DFT results

| crystal | space group | method | remark | energy of mixing from MgCrO4 and MgMoO4 in the Cmcm structure [meV/atom] |
|---|---|---|---|---|
| Mg2CrMoO8 | Amm2 | r2SCAN meta-GGA | doubtful: it includes the strain energy of another functional's geometry | 4.344 |